First-principles data

luzonite Ga₀.₇₅Al₀.₂₅As (No. 215), substitutional bromine on the arsenic site, ordered phase of the alloy by r²SCAN with HSE06 band edges (remark: a further charge may be stable) => highest stable charge 2 e, lowest stable charge 0.00 e
Ga-Zn-O in the amorphous phase (Ga:Zn at. ratio 5:1), Ga atom (bonded to 4 O; 3.95 Å from the defect) at interstitial H (charge -1; as a hydroxyl; nearest metals Ga at 2.3 Å, Ga at 2.4 Å, Ga at 2.6 Å, Ga at 2.7 Å and Zn at 3.1 Å) by r2SCAN meta-GGA (remark: such values missed their lab check; a learned potential made the glass; metals trap two of the electrons) => quadrupole coupling C_Q of ⁷¹Ga 13.0 MHz, field-gradient asymmetry η 0.80
elementary step cyclo[CCHCHCHCH]* → cyclo[CCCHCHCH]* + H* on the Ir(100) surface by harmonic transition-state theory on RPBE//rev-vdW-DF2 => log10 of the forward rate constant in s⁻¹ (200 °C) 8.4, log10 of the forward rate constant in s⁻¹ (300 °C) 9.3, log10 of the forward rate constant in s⁻¹ (400 °C) 9.9, log10 of the backward rate constant in s⁻¹ (300 °C, per site at unit coverages) 7.5
h-boron nitride (No. 194), beryllium-vacancy pair (Be_B–v_N), at the measured lattice, charge +1, spin 1/2, about Cs symmetry, nucleus: N with 3 B at 1.38 to 1.48 Å, 1.38 Å from the atom with the most spin, mean of 2 alike, the lower in isotropic coupling's size of 2 such by HSE06 hybrid DFT (remark: this charge is never the stable one) => isotropic ¹⁴N hyperfine coupling a 4.53 MHz, axial ¹⁴N hyperfine coupling b (A∥ = a + 2b) 1.65 MHz, quadrupole coupling eQVzz/h of ¹⁴N 0.69 MHz, field-gradient asymmetry η 0.39, net spin on the atom (in its Voronoi cell) 0.015 electrons, net s spin on the atom (in its PAW sphere) 0.002 electrons
substitutional S on the Te site in freestanding GaTe monolayer by rev-vdW-DF2 (remark: a lower bound, as the guest's own compounds aren't counted; not checked against measurements) => formation energy when neutral (Ga-rich, with S from α-S) -1.11 eV, formation energy when neutral (Te-rich, with S from α-S) -0.53 eV
gas-phase ligand exchange via proton transfer Co(CH₂CHCH₂)(CO)₃ + CH₃CH(CH₃)OH → Co(CH₃CH(CH₃)O)(CO)₃ + CH₃CHCH₂ by PBE0-D3(BJ)//ωB97X-D3(BJ) (remark: the same calculation in ωB97M-V missed its lab check on activation energies) => activation enthalpy at 298 K (from separated reactants, singlet path) 90.3 kJ/mol
4H-SiC(0001̄) (top C atoms each bonded to one H) after replacing 12.2 H/nm² with Br, 0.98 nm² supercell by rev-vdW-DF2//r²SCAN+rVV10 (remark: a rebuilt layer, which a real surface needn't reach; on the hexagonally stacked one of this polytype's two terraces; r2SCAN+rVV10 missed its lab check on level shifts) => shift of the vacuum level from the unmodified surface (against the potential deep in the slab) 2.15 eV
amorphous indium gallium zinc oxide with an atomic ratio of In:Ga:Zn = 2:3:1, Zn atom (neighbours O at 1.88, 1.91, 2.09 and 2.18 Å; nearest metal Ga at 2.90 Å; 5.64 Å from the defect) at an O vacancy with one H 6.0 Å away (charge 0; as H on metal; the missing O was bonded to 1 In and 2 Ga; the metals nearest to the vacant site are In at 2.0 Å, Zn at 2.2 Å, Ga at 2.5 Å, Ga at 3.0 Å and In at 3.1 Å) by LAK on r²SCAN geometries (remark: not checked against measurements; a learned potential made the glass; the isotropic part lacks core polarization; this form is never the stable one in HSE06) => isotropic ⁶⁷Zn hyperfine coupling 22.3 MHz, principal ⁶⁷Zn hyperfine value (smallest in size) 11.4 MHz, principal ⁶⁷Zn hyperfine value (middle in size) 20.6 MHz, principal ⁶⁷Zn hyperfine value (largest in size) 35.1 MHz
Ti₃SiC₂ (titanium silicon carbide) (No. 194), substitutional gallium on the carbon site by optB86b-vdW on r²SCAN geometries (remark: not checked against measurements) => solution energy (against bulk Ga and diamond) 4.43 eV
solid Gd(C5H4SiMe3)3 (C5H4SiMe3 has SMILES C[Si](C)(C)c1cc[cH-]c1), molecular crystal, space group Pbca, 8 formula units per primitive cell by rev-vdW-DF2 => mean Gd-C bond length 2.711 Å, shortest intermolecular C-H contact 2.69 Å, shortest intermolecular H-H contact 2.18 Å, shortest intermolecular C-C contact 3.46 Å
amorphous In-Zn oxide (In:Zn = 1:5), Zn atom (bonded to 4 O; 2.81 Å from the defect) at an O vacancy holding one H (charge +1; as H on metal; the missing O was bonded to 2 In and 2 Zn; nearest metals Zn at 2.0 Å, In at 2.2 Å, Zn at 2.3 Å, In at 2.4 Å and In at 2.8 Å) by HSE06 on r²SCAN geometries (remark: such values missed their lab check; a learned potential made the glass) => quadrupole coupling C_Q of ⁶⁷Zn -20.1 MHz
gaseous GeH2(NMe2)2, name: bis(dimethylamino)germane by G0W0@ωB97X-D3(BJ)//ωB97X-D3(BJ) (remark: not checked against measurements) => binding energy of occupied level 14 (counted from the highest, with levels of like energy grouped) 20.8 eV, binding energy of occupied level 15 (counted from the highest, with levels of like energy grouped) 22.8 eV, binding energy of occupied level 16 (counted from the highest, with levels of like energy grouped) 27.5 eV
Sr-doped antipolar orthorhombic Pbca Hf₀.₅Zr₀.₅O₂ with 6.25% Sr on the cation sites and 3.12% charge-compensating O vacancies on the O sites, epitaxial constraint: polar phase (111), biaxial strain +2%, orientation of lowest energy for this phase, 1 SQS, Hf₁₅Zr₁₅Sr₂O₆₂ by r²SCAN+rVV10 (remark: not checked against measurements) => calculated band gap (counting any defect levels) 4.33 eV
V_O defect in amorphous In-Sc oxide, In/Sc = 5/1, averaged over sites by HSE06 (relaxed in HSE06) (remark: a learned potential made the glass; not checked against measurements) => lowest single-hop barrier (charge +2, the vacancy moves) 0.62 eV
Hhfac adsorbed on Al/Cu-terminated η2-CuAl(001) (axes b < c < a), Hhfac: hexafluoroacetylacetone (enol) by optB88-vdW//rev-vdW-DF2 (remark: the same calculation in rev-vdW-DF2 missed its lab check) => adsorption energy (negative if bound) -3.22 eV, formation energy (against H2O(g), CH4(g), HF(g) and H2(g)) 6.33 eV
bare rutile GeO2(110), reaction Ge(acac)3* + Hacac(g) → Ge(acac)4* + H* (on O) at a top Ge atom (originally bonded to 5 O), 1.43 nm² cell by r²SCAN+rVV10 (remark: not checked against measurements; crowded by its periodic images; sensitive to the slab's thickness) => reaction energy of the ligand's uptake -0.32 eV
gas-phase dissociative electron attachment e⁻ + Sc(NMe2)2(OH) → Sc(NMe2)2 + OH⁻ by CCSD(T)//ωB97X-D3(BJ) (remark: not checked against measurements) => thermochemical threshold energy at 0 K 3.87 eV
amorphous indium gallium zinc oxide with an atomic ratio of In:Ga:Zn = 1:4:1, O atom (bonded to 1 In and 2 Ga at 1.87 to 2.10 Å), pristine, quenched model 6 by r²SCAN with semicore states (remark: such values missed their lab check; a learned potential made the glass) => quadrupole coupling C_Q of ¹⁷O 6.68 MHz
fourth intermediate in the aqueous cleavage of the Ge-O bond of Ge(OH)F2-OSiH3 (a cluster model of SiGe's oxide) by water, 3 further explicit waters, in pure water, associative path; at this point: adduct by B3LYP-D4/C-PCM => Ge-O distance (bond to the leaving group) 2.079 Å
Nb(CH₃)₃Cl₂ adsorbed on the Si-terminated NbSi₂(101̄2) surface pre-covered by 9.8 H nm⁻², supercell area of 1.53 nm² by optB88-vdW//rev-vdW-DF2 (remark: the same calculation in rev-vdW-DF2 missed its lab check on clean surfaces; the layer rearranges into a higher form than its reference, and a lower one may exist) => adsorption energy (negative if bound) -0.96 eV, change in adsorption energy from the clean surface (positive if weaker) 0.60 eV
Co(acac)2 adsorbed on Co/Si-terminated CoSi(100) precovered with 10.2 H per nm², 1.56 nm² cell, acac: acetylacetonate by rev-vdW-DF2 => shortest bond from adsorbate Co to surface Si 2.32 Å, shortest bond from adsorbate O to surface Co 2.15 Å, shortest bond from adsorbate C to surface Co 2.17 Å, longest C-C bond length within the adsorbate 1.51 Å, longest Co-O bond length within the adsorbate 1.89 Å, longest C-O bond length within the adsorbate 1.31 Å
ZrF₄ (β polymorph), (100) surface, ligand transfer F* + SiHCl(CH3)2 → H* + SiFCl(CH3)2, which hands H to a top Zr atom (originally bonded to 6 F), 1.54 nm² supercell by rev-vdW-DF2//r²SCAN+rVV10 (remark: not checked against measurements) => adsorption energy before reaction (negative if bound) -0.51 eV, reaction energy (from the separated reactants to the separated products) 1.06 eV, reaction energy (from the separated reactants to the adsorbed products, before desorption) 0.12 eV, desorption energy of the gaseous product 0.95 eV
uncovered (0001) face of ruthenium, band of the rock of CH3 bonded to three Ru (mixed with the torsion of CH3 bonded to three Ru; the higher in wavenumber of 2 such; one mode per cell) at the reacting site after the step SiMe3* → SiMe2* + Me* (earlier: SiMe3(NMe2) dissociates at its bond to NMe2), 1.0 nm² surface cell by DFT (PBEsol) (remark: not checked against measurements; the product may have lower forms) => infrared intensity (per cell, field normal to the surface) 0.0 km/mol
Al₂O₃ (alumina) (No. 167), cleavage along a (011̄2) plane decorated with H interstitials, corundum-type structure, 2.05 H per nm² or 1 per 2 primitive cells of the plane, neutral cell, cut between atomic planes 1.35 Å apart, with O outermost on both sides by r2SCAN meta-GGA => rigid separation energy (at a rigid opening of 0.25 Å) 0.562 J/m², rigid separation energy (at a rigid opening of 0.4 Å) 1.143 J/m², rigid separation energy (at a rigid opening of 0.45 Å) 1.343 J/m², rigid separation energy (at a rigid opening of 0.65 Å) 2.100 J/m², rigid separation energy (at a rigid opening of 0.9 Å) 2.872 J/m², rigid separation energy (at a rigid opening of 1.4 Å) 3.817 J/m²
Al₃Y (No. 194), antisite mixing between the sublattices, S_LRO = 0.00, versus 1 for the ordered crystal and 0 for random site occupancy, static ions, orientational average by LDA + Kubo-Greenwood on PBEsol geometries (remark: not checked against measurements; the lattice partly rebuilt itself on relaxing; a cell changed shape, which a film might not allow) => residual resistivity 123 μΩ cm
the aqueous cleavage of the Zr-O bond of ZrF3-OSi(OH)3 (a cluster model of a silicate of Zr) by OH⁻, 3 further explicit waters, etchant at 1 mol/L, hydrolysis by B3LYP-D4/C-PCM (remark: this method missed its lab check; the metal has fewer neighbors than in many solids, so may react far more easily than its film; the metal may hold too few waters; ωB97M-V's barriers on metals are below measured ones; forms with a further bridge, which can be much lower, were left out) => Gibbs energy rise at 25 °C (between the two points that set ωB97M-V's barrier) 51.0 kJ/mol
P21/c Hf₀.₅Zr₀.₅O₂ with 18.8% of the cations replaced by Ho, charge-balanced by O vacancies at 4.69% site concentration, fully relaxed, single Hf₁₃Zr₁₃Ho₆O₆₁ SQS by r2SCAN meta-GGA (remark: not checked against measurements; 4f levels left out) => calculated band gap (counting any defect levels) 4.13 eV
amorphous In-Zn oxide (In:Zn = 5:1), O atom (bonded to 4 In; 2.88 Å from the defect) at an O vacancy holding two H (charge 0; as two H on metals; the missing O was bonded to 3 In; nearest metals In at 1.8 Å, In at 2.3 Å, In at 2.4 Å, In at 3.1 Å and In at 3.3 Å) by LAK on r²SCAN geometries (remark: such values missed their lab check; a learned potential made the glass) => quadrupole coupling C_Q of ¹⁷O 1.99 MHz
Pd (Fm-3m), P trapped at a vacancy, P next to 8 Pd, including the vacancy's formation, P taken from PH3 with release of H2 by r2SCAN meta-GGA (remark: not checked against measurements; run without spin, though r2SCAN would give the crystal moments) => solution energy (without zero-point energy) -0.98 eV, solution energy (with zero-point energy) -1.19 eV
hydroxylated m-HfO₂(1̄11) with terminal and bridging OH coverages of 2.3 and 2.3 nm⁻², surface O atom (bonded to 2 Hf, and to Zn of the adsorbate; 0.6 Å below the adsorbate-free surface's top heavy atom) beside the adsorbed product of the step O-H* + O-ZnEt* → (O)2Zn* + C2H6 (earlier: ZnEt2 binds at O-H and loses Et as C2H6), at a coverage of 0.76/nm² by r²SCAN+rVV10 (remark: the product may have lower forms) => shortest bond length O-Hf 2.13 Å, longest bond length O-Hf 2.18 Å, bond length O-Zn (to the adsorbate) 1.79 Å
H₃PO₄ attack on the Hf-O bond of the cluster Hf(OH)₃-OAl(OH)₂(H₂O) representing doped or mixed HfO₂, aqueous phase, extra explicit waters: 3, etchant: 1 M, path: new group binds to the metal first by ωB97M-V/SMD//B3LYP-D4 (remark: this method missed its lab check; the change with temperature is unreliable; the metal has fewer neighbors than in many solids, so may react far more easily than its film; the metal may hold too few waters; ωB97M-V's barriers on metals are below measured ones; forms with a further bridge, which can be much lower, were left out) => Gibbs energy barrier at 80 °C (largest rise from the reactants or any minimum reached first) 42.5 kJ/mol, log10 of the Eyring rate per bond in s⁻¹ (80 °C, 1 mol/L of etchant) 6.6, Gibbs energy barrier at 160 °C (largest rise from the reactants or any minimum reached first) 43.9 kJ/mol, log10 of the Eyring rate per bond in s⁻¹ (160 °C, 1 mol/L of etchant) 7.7
C-type yttrium oxide, substitutional hafnium on the yttrium site, at the Y site with 6 O neighbors (average distance 2.28 Å), spin moment 1 μB in the 0 charge state and 0 μB in the -1 charge state, with the -1 charge state in a metastable structure by HISS (remark: a lower electronic state was found; the host also self-traps holes; such values missed their lab check) => vertical emission energy if radiative (hole capture at charge -1) 5.39 eV